Crystal; Functional; Remark; Activation energy for adatom exchange with a surface atom [eV]
isolated W adatom on 2 ML of pseudomorphic Ag on Ru(0001); DFT-PBEsol; "not checked against measurements; the adatom is metastable, as it's lower once it enters or rearranges the surface; it may sink or react before it hops; the adatom is partly embedded, or the surface buckles under it; probably depends on the cell's size; the added element's arrangement is assumed"; 0.599